First-principles data

crystal & space group & system & functional & remark & result \\
\hline
amorphous InGaZnO_x (In/Ga/Zn molar ratio 1/3/6) & - & In atom (bonded to 6 O; to 5 O without the defect; 3.95 Å from the defect) at an O vacancy holding one H (charge -1; as H on metal; the missing O was bonded to 1 In and 2 Zn; nearest metals Zn at 1.8 Å, In at 2.1 Å, Zn at 2.8 Å, Zn at 2.8 Å and Zn at 3.0 Å) & LAK on r²SCAN geometries & such values missed their lab check, which had only other elements; a learned potential made the glass; it may ionize in a larger cell; metals trap two of the electrons, and in HSE06 such forms are almost never as stable as charge +1 & ¹¹⁵In C_Q 258 MHz \\
CH$_3$C(CH$_2$)NH$_2$ adsorbed on Al-terminated theta-CuAl$_2$(001) & - & - & rev-vdW-DF2 & - & shortest C–Al bond length between adsorbate and surface 2.01 angstrom; shortest N–Al bond length between adsorbate and surface 2.04 angstrom; C-C bond length of the adsorbed species 1.53 angstrom; C-N bond length of the adsorbed species 1.52 angstrom \\
scandium trialuminide (Al$_3$Sc) & Pm-3m & bound F–vacancy pair, with the vacancy on the Al site,, F adjacent to 1 Al and 2 Sc, including the cost of creating the Al vacancy, relative to gas-phase F$_2$ and pure aluminum & RPBE on rescaled r²SCAN geometries & not checked against measurements & solution energy E$_{sol}$ excluding zero-point energy -1.42 eV; ZPE-corrected solution energy (ZPE from r2SCAN) -1.40 eV \\
α-cristobalite SiO2(101) with 4.9 single silanols per nm² & - & etch step (*O)SiF3 + MeOH(g) → *OH + SiF3(OCH3)(g) (MeOH breaking the last Si-O back bond; once the site has reacted with 2 HF), 1.63 nm² cell & HSE06-D3(BJ)//r²SCAN+rVV10 & r2SCAN+rVV10 missed its lab check on barriers; a higher saddle may lie on the way; the saddle covers only a later part of the step & activation energy from the adsorbed state 1.36 eV; transition-state energy relative to the separated reactants 0.62 eV \\
gaseous WCl2Br & - & name: bromodichlorotungsten & CCSD(T)//ωB97X-D3(BJ) & not checked against measurements & ionisation energy (vertical) 8.31 eV; EA_vert 1.60 eV; adiabatic electron affinity E$_{ea}$ 1.94 eV; vertical detachment energy of the anion 2.59 eV \\
conversion of adsorbed MoCl$_5$ and adsorbed aluminum into adsorbed MoCl$_4$ and adsorbed AlCl on Mo(110) & - & - & RPBE//rev-vdW-DF2 & this method puts whole depositions too far uphill & reaction energy with each species adsorbed separately -1.41 eV \\
bond cleavage in MoNI$_3$* yielding MoNI$_2$* and I* on the Mo/N-terminated (001) facet of β-phase Mo$_2$N & - & - & RPBE//rev-vdW-DF2 & the program warned about an electronic state & intrinsic activation energy of the surface step, from the adsorbed reactant 0.05 eV \\
the reaction W(CH3)* → W* + CH3* on Si-terminated tetragonal WSi2(112) & - & - & optB88-vdW//rev-vdW-DF2 & this method puts whole depositions too far uphill & reaction energy with each species adsorbed separately 0.02 eV \\
single gas-phase pair of neutral Sc and Rh atoms & - & energies in the center-of-mass system, collision at zero impact parameter, lowest state found & scalar-relativistic MP2 & not checked against measurements; far from CCSD(T), as second order isn't enough & distance of closest approach r$_0$ at E = 1 eV 1.475 angstrom; distance of closest approach r$_0$ at E = 3 eV 1.441 angstrom; distance of closest approach r$_0$ at E = 10 eV 1.355 angstrom; distance of closest approach r$_0$ at E = 30 eV 1.215 angstrom \\
perovskite SrHfO3 with 1 Sr for Hf and 1 O vacancy in 8 formula units & - & lowest arrangement found, stress-free, space group P1, pseudocubic axes a ≤ b ≤ c, single domain at 0 K and fixed strain & DFT-LDA & the same calculation in r2SCAN+rVV10 missed its lab check & minimum eigenvalue of the total (electronic + ionic) dielectric tensor 24.8; intermediate principal static relative permittivity 26.3; max. principal static k-value 29.5 \\
4H-silicon carbide & - & O–N complex (OC–NC), ground-state configuration in each charge state & HSE06 hybrid DFT & the pair may not be bound; not checked against measurements & P$_{min}$ (q = +2, E$_F$ at VBM), lowest principal value of the elastic dipole tensor P$_{ij}$ (P > 0 for expansion) -13.3 eV; second-largest principal value of the elastic dipole tensor P$_{ij}$ at q = +2 with the Fermi level at the valence band edge (positive sign for expansion) -3.3 eV; largest eigenvalue of the defect force-dipole tensor at charge +2, with the Fermi level at the valence band edge (positive when the defect expands the lattice) 11.9 eV \\
a-Ga-Zn-O (cation ratio Ga:Zn = 1:2) & - & Zn atom (neighbours O at 1.94, 1.97, 2.03 and 2.15 Å; nearest metal Zn at 2.72 Å; 3.2 Å from the defect) at an O vacancy (charge +2; the missing O was bonded to 4 Zn; nearest metals Zn at 2.2 Å, Zn at 2.6 Å, Zn at 3.0 Å, Ga at 3.1 Å and Zn at 3.2 Å) & r²SCAN ΔSCF & not checked against measurements; a learned potential made the glass; without the cell's charged background, about 0.2 eV higher per unit of positive charge & Zn 2p binding energy relative to the average for zinc in the defect-free film 0.17 eV \\
AlMe3 adsorbed on Si(100)-(2×1), with one H on each dimer atom & - & coverage 0.85 per nm², intact & r²SCAN+rVV10 & - & surface distortion energy 0.03 eV; adsorbate contribution to the deformation energy 0.05 eV; interaction energy of the strained adsorbate and surface in the distortion/interaction analysis -0.59 eV; nonlocal correlation contribution to the adsorption energy (dispersion) -0.30 eV \\
gaseous NOI & - & name: iodooxonitrogen & ωB97M-V without VV10//ωB97X-D3(BJ) & not checked against measurements & mean static electronic polarizability volume α′ 8.47 Å3 \\
gaseous B(OEt) & - & name: ethoxoboron & ωB97M-V//ωB97X-D3(BJ) & - & ground-state spin multiplicity (2S + 1) 1 \\
reaction SiHCl$_3$(g) + SiH$_4$(g) → SiH$_3$SiHCl$_2$(g) + HCl(g) & - & - & ωB97M-V//ωB97X-D3(BJ) & - & Eckart tunneling correction factor for the highest transition state at 100 °C 1.9; Eckart tunneling correction factor for the highest transition state at 200 °C 1.5; Eckart tunneling correction factor for the highest transition state at 300 °C 1.3; Eckart tunneling correction factor for the highest transition state at 400 °C 1.2 \\